{"formula": "bare GaN(10-10)", "case": "band of the Ga-Cl stretch of Cl bonded to Ga (one mode per cell) at the reacting site after the step HfCl4 → HfCl3* + Cl*, 1.0 nm² cell", "xc": "r2SCAN+rVV10", "remark": "the product may have lower forms; less sure, as it couples to atoms that were held", "harm. freq. [1/cm]": 375}
{"formula": "decomposition of N2O* to NO* + N* over Mo(110) in the presence of coadsorbed cyclopentadienyl (Cp) at 2.3 nm⁻²", "case": "1.75 nm² cell", "xc": "r2SCAN+rVV10//rev-vdW-DF2", "remark": "the same calculation in rev-vdW-DF2 missed its lab check on clean surfaces' barriers; an adsorbed state may be short-lived; it may split as it lands", "ETS − EIS, with the adsorbed reactant as initial state [eV]": 0.48}
{"formula": "magnesium-doped AlAs (F-43m) with a dopant concentration of 6.8×10²⁰ atoms/cm³ (3.12% of the aluminum replaced)", "case": "periodic array of neutral dopants, at the undoped r2SCAN lattice, no spin-orbit coupling", "xc": "r²SCAN", "remark": "the same calculation in HSE06 missed its lab check", "computed shift in band-gap energy when the undoped host is given as many holes, balanced by a uniform negative background charge [eV]": 0.025, "hole effective mass from the plasma frequency (undoped host in jellium, same p) [m_0]": 0.554, "unscreened plasma energy Ep of the host crystal with the same hole density compensated by jellium instead of dopant ions [eV]": 1.30}
{"formula": "NH2/NH-terminated β-Si3N4(0001) (6.0 NH2 nm⁻², 6.0 NH nm⁻²)", "case": "band of the scissor of NH2 bonded to Hf (one mode per cell) at the reacting site before the step N-Hf(NH2)(NEtMe)2* + NH3 → N-Hf(NH2)2(NEtMe)* + HNEtMe (earlier: Hf(NEtMe)4 binds at N-H and loses NEtMe as HNEtMe, then NH3 replaces the grafted group's NEtMe with NH2, releasing HNEtMe), 1.5 nm² cell", "xc": "GGA-PBEsol", "remark": "not checked against measurements; rough, from few k-points", "in-plane IR intensity per cell (x + y) [km/mol]": 25}